DFT results

We ran r2SCAN+rVV10 on I-covered Al(111) at a coverage of 3.6 I atoms/nm², starting from the clean surface (periodic surface cell, 0.83 nm² in area) (remark: from a provisional projection) and found that its mean I-Al ICOHP for added iodine bonded to 2 Al is -2.47 eV and its average I–Al ICOBI of added I atoms coordinated to 2 Al is 0.43.